Simulation summary

MgLa3Y2 (space group P4/mmm), (101) surface, 10.6 Å film | DFT (r2SCAN) | electronic density of states near the Fermi level (within about 0.2 eV) 1.316 states/eV per atom
cubic GdAgCu4 (space group No. 216), Cu-site Mn (MnCu), site fraction 1/16 | DFT-PBEsol | lattice parameter along the a axis 7.071 angstrom | mean dopant–neighbour distance over the 6 closest atoms 2.500 angstrom | relative change in volume per atom 0.749 %
monoclinic CoAlCl6 (space group No. 5), freestanding sheet, 1L nanosheet | GW (G0W0@r²SCAN) | computed lowest direct band-gap energy E_dir 4.877 eV
Cs2NaTiCl6 (space group Fm-3m), (110) surface, 14.6 Å film | DFT (r2SCAN) | electron affinity χ 4.3 eV
tetragonal InGa2AlP4 (space group No. 82), P-site Se (SeP), site fraction 1/16 | SOGGA | substitution energy 0.5 eV
trigonal Ti3Co2Ga3 (space group No. 157), neutral Ga on the Ti site (GaTi), 24-atom supercell | DFT-PBEsol | electronic density of states near the Fermi level (within about 0.4 eV) 0.619 states/eV per atom
triclinic Sb6S2Se4Te3 (space group No. 1), neutral Sb on the Se site (SbSe) (site 1 of 4), 30-atom supercell | TASK | computed widest band gap in the vicinity of the Fermi level 0.497 eV | computed occupied-unoccupied gap 0.000 eV
trigonal KAgRuCl6 (space group No. 149), Cl-site Se (SeCl), Se doping level: 5.56% | GW (G0W0@r²SCAN) | computed widest band gap in the vicinity of the Fermi level 1.133 eV | computed occupied-unoccupied gap 1.099 eV
cubic PtZn3 (space group No. 221), Pt-site Cu (CuPt), site fraction 1/8 | r²SCAN+rVV10 | electronic density of states near the Fermi level (within about 0.4 eV) 0.272 states/eV per atom
monoclinic TiWO3 (space group No. 12), (1 0 0) surface, film thickness 10.4 Å | LDA+U | computed E_gap 0.0 eV
tetragonal Zr2AsN (space group No. 123) | rev-vdW-DF2 | computed E_gap 0.0 eV
orthorhombic Ti3NbIr4Co4 (space group No. 44) | DFT-PBEsol | electronic density of states near the Fermi level (within about 0.4 eV) 0.730 states/eV per atom | highest Γ-point phonon frequency of the simulation cell 291.2 cm⁻¹ | mixing enthalpy with respect to P63/mmc NbIrCo and P63/mmc TiIrCo -4.493 meV/atom
tetragonal Ir5Pt (space group No. 123), (1 0 1) surface, film thickness 10.6 Å | DFT-PBEsol | WF 5.2 eV
orthorhombic Ag2CdSiSe2Te2 (space group No. 42), (1 1 0) surface, film thickness 15.1 Å | DFT (r2SCAN) | surface formation energy 0.3 J m⁻²
orthorhombic TaPt (space group No. 51), (0 0 1) surface, film thickness 14.9 Å | MVS | WF 3.9 eV
Ni4In6BiSb (space group Amm2) | DFT (r2SCAN) | computed E_gap 0.0 eV
tetragonal Nb6WPt (space group No. 139), (1 0 0) surface, film thickness 11.4 Å | WC (remark: doubtful: it includes the strain energy of another functional's geometry) | surface formation energy 2.5 J m⁻²
trigonal NbSi4C5 (space group No. 156), Nb-site Fe (FeNb), site fraction 1/7 | GAM | electronic density of states near the Fermi level (within about 0.4 eV) 0.145 states/eV per atom | net spin magnetization integrated over the cell 0.003 μ_B | maximum site-projected spin moment 2.819 μ_B
rhombohedral YScCSe (space group No. 160), (11-20) surface, film thickness 3.6 Å | PET-OMat-S (machine-learned potential) | surface formation energy 1.0 J m⁻²
hexagonal MnPd3 (space group No. 194) | PBEsol+DMFT | maximum long-time d-shell magnetic moment in the paramagnetic phase 4.112 μ_B | largest instantaneous d-shell magnetic moment 4.190 μ_B
FrCrN2 (space group Fd-3m) | DFT (r2SCAN) | electronic density of states near the Fermi level (within about 0.4 eV) 0.404 states/eV per atom
triclinic Au6Cu3Ga2 (space group No. 2), (1 0 0) surface, film thickness 9.1 Å | DFT (LDA) (remark: doubtful) | electronic density of states near the Fermi level (within about 0.2 eV) 0.307 states/eV per atom
orthorhombic ZrSb (space group No. 63), (0 1 0) surface, film thickness 15.6 Å | HISS | computed E_gap 0.0 eV
Pd3Te2 (space group R32), (0001) surface, 5.3 Å film | DFT-PBEsol | WF 4.6 eV
tetragonal Zr3PdZn2 (space group No. 123) | DFT-PBEsol (remark: without LO-TO splitting) | top zone-centre optical mode 194 cm⁻¹
rhombohedral Au2Cu3InSn6 (space group No. 148), (11-20) surface, film thickness 3.7 Å | HSE12s | computed E_gap 0.0 eV
trigonal Zr2Pd3NiAl2 (space group No. 156) | hybrid DFT (HSE06) | computed E_gap 0.0 eV
trigonal Sc2Zn2O5 (space group No. 164), (10-10) surface, film thickness 8.3 Å | DFT (r2SCAN) | IP 6.1 eV
tetragonal CrCo5Ga4 (space group No. 123), (1 1 0) surface, film thickness 8.0 Å | DFT-PBEsol | surface formation energy 1.9 J m⁻²
orthorhombic Ir2RhAl8 (space group No. 71), (0 0 1) surface, film thickness 11.4 Å | DFT-PBEsol | surface formation energy 1.8 J m⁻²
HfZrTaS6 (space group P312) | rVV10 | electronic density of states near the Fermi level (within about 0.4 eV) 0.423 states/eV per atom
Li4Al2GaBSe8 (space group C2) | DFT-PBEsol (remark: doubtful: it relaxed to a cell whose proportions differ from the given one's by over 8%) | conduction-band effective mass 0.38 mₑ